{"compound": "Fr₂MnTiS₄ (francium manganese titanium sulfide)", "space_group": "Fddd", "method": "r2SCAN+rVV10 shifted to the HSE06 gap", "long-wavelength refractive index": 2.05, "ion-clamped dielectric constant": 4.21, "refractive index at 589 nm": 2.15, "optical birefringence (λ → ∞)": 0.196, "589 nm birefringence": 0.239, "E_onset (direct absorption, α = 1/μm) [eV]": 2.82}
{"compound": "Y₂NiPtC (yttrium nickel platinum carbide)", "space_group": "P4/mmm", "method": "r²SCAN", "real part of the relative permittivity at 633 nm": 1.2, "imaginary relative permittivity (2nk) at 633 nm": 19}
{"compound": "LiAuGa2Te4", "space_group": "I-4", "method": "r2SCAN+rVV10", "first-neighbor distance r(Ga–Te) [angstrom]": 2.63, "first-neighbor distance r(Li–Te) [angstrom]": 2.70, "first-neighbor distance r(Au–Te) [angstrom]": 2.73}
{"compound": "Rb₂Tl₂PtO₆ (rubidium thallium platinum oxide)", "space_group": "C2/m", "method": "r²SCAN", "energy separation between the two highest valence bands [eV]": 0.02}
{"compound": "TiTa₃Ru₄ intermetallic", "space_group": "Pmmm", "method": "r²SCAN", "ε2^inter(3 eV)": 30, "ε2^inter(5 eV)": 16}
{"compound": "Ba2 S2 Se2 Sn1", "space_group": "P2₁/m", "method": "r2SCAN+rVV10", "electron effective mass [m_e]": 0.49}
{"compound": "C₁₃H₁₅NO₆", "space_group": "P2₁", "method": "r2SCAN+rVV10", "average net Bader charge per C atom [e]": 0.21, "average net Bader charge per H atom [e]": 0.18, "average net Bader charge per O atom [e]": -0.98, "average net Bader charge per N atom [e]": 0.42}
{"compound": "Zn₃CoO₄ (zinc cobalt oxide)", "space_group": "Pmn2₁", "method": "r2SCAN+U", "E_f [eV per atom]": -1.59}